{"compound": "Al2NP", "space_group": "Cm, no. 8", "method": "PBEsol+D3", "remark": "doubtful: the gap is so narrow that the bands may be inverted", "electron effective mass m* [m_e]": 0.24}